DFT results

Formula	Space group	Theory	Inverse screening length μ [Å⁻¹]
ordered MgTe<sub>0.25</sub>Se<sub>0.75</sub>	I-42m, No. 121	a fit to the RPA's screening (on r2SCAN's bands)	1.13
MgH(BH<sub>4</sub>)	Pbcm, No. 57	a fit to the RPA's screening (on r2SCAN's bands)	1.15
Na<sub>2</sub>Mg(CO<sub>3</sub>)<sub>2</sub>	R-3, No. 148	a fit to the RPA's screening (on r2SCAN's bands)	1.46
Ag<sub>2</sub>In<sub>2</sub>GeS<sub>6</sub>	Cc, No. 9	a fit to the RPA's screening (on r2SCAN's bands)	1.25
Ba3HgCd5P6	P31m	a fit to the RPA's screening (on r2SCAN's bands)	1.23
KSbS2	C2/c	a fit to the RPA's screening (on r2SCAN's bands)	1.17
KHSO<sub>4</sub>	P1, No. 1	a fit to the RPA's screening (on r2SCAN's bands)	1.44
potassium zinc hydride K<sub>3</sub>ZnH<sub>5</sub>	I4/mcm, No. 140	a fit to the RPA's screening (on r2SCAN's bands)	1.20
simmonsite (Na<sub>2</sub>LiAlF<sub>6</sub>)	-	a fit to the RPA's screening (on r2SCAN's bands)	1.50
barium hafnium tin oxide Ba<sub>2</sub>HfSnO<sub>6</sub>	Fm-3m, No. 225	a fit to the RPA's screening (on r2SCAN's bands)	1.46
(NH<sub>4</sub>)<sub>2</sub>(I<sub>2</sub>)I<sub>2</sub>	C2/m, No. 12	a fit to the RPA's screening (on r2SCAN's bands)	1.07
calcium beryllium nitride Ca<sub>2</sub>BeN<sub>2</sub>	Ibam, No. 72	a fit to the RPA's screening (on r2SCAN's bands)	1.41
B3 BeTe	-	a fit to the RPA's screening (on r2SCAN's bands)	1.21
LiSO<sub>3</sub>F	C2/m, No. 12	a fit to the RPA's screening (on r2SCAN's bands)	1.40
RbPbBr3	Pnma	a fit to the RPA's screening (on r2SCAN's bands)	1.15
α-PbO	-	a fit to the RPA's screening (on r2SCAN's bands)	1.26
Mg<sub>2</sub>PN<sub>3</sub>	Cmc2<sub>1</sub>, No. 36	a fit to the RPA's screening (on r2SCAN's bands)	1.40
beta-NaFeO2-type MgSiN<sub>2</sub>	-	a fit to the RPA's screening (on r2SCAN's bands)	1.39
silver bismuth chloride Ag<sub>3</sub>BiCl<sub>6</sub>	R-3, No. 148	a fit to the RPA's screening (on r2SCAN's bands)	1.25
Li2ZnSiS4	I-4	a fit to the RPA's screening (on r2SCAN's bands)	1.24
Cd<sub>2</sub>AlPN<sub>4</sub>	I-4, No. 82	a fit to the RPA's screening (on r2SCAN's bands)	1.43
Sr<sub>3</sub>P<sub>2</sub>N<sub>3</sub>	Cmce, No. 64	a fit to the RPA's screening (on r2SCAN's bands)	1.27
sodium barium arsenide NaBaAs	P6<sub>3</sub>/mmc, No. 194	a fit to the RPA's screening (on r2SCAN's bands)	1.12
cotunnite (PbCl<sub>2</sub>)	Pnma, No. 62	a fit to the RPA's screening (on r2SCAN's bands)	1.25
lithium indium sulfide LiInS<sub>2</sub>	Cm, No. 8	a fit to the RPA's screening (on r2SCAN's bands)	1.19
calcium nitride Ca<sub>3</sub>N<sub>2</sub>	P-3m1, No. 164	a fit to the RPA's screening (on r2SCAN's bands)	1.32
potassium aluminum hydride KAlH<sub>4</sub>	I4<sub>1</sub>/a, No. 88	a fit to the RPA's screening (on r2SCAN's bands)	1.16
ZnSO4	I-4	a fit to the RPA's screening (on r2SCAN's bands)	1.36
CsCl-type RbI	Pm-3m, No. 221	a fit to the RPA's screening (on r2SCAN's bands)	1.17
barium zinc sulfide BaZnS<sub>2</sub>	P3<sub>1</sub>21, No. 152	a fit to the RPA's screening (on r2SCAN's bands)	1.23
Mg3TeSeS	Cc	a fit to the RPA's screening (on r2SCAN's bands)	1.14
Ba<sub>3</sub>BiO<sub>3</sub>Br<sub>3</sub>	R3m, No. 160	a fit to the RPA's screening (on r2SCAN's bands)	1.24